Simulation summary

Task: estimate the MS2 result for cubic TiGeO4 (space group F-43m) (lattice fixed to that of SiGeO4).
Answer: mean electron mass 0.76 electron masses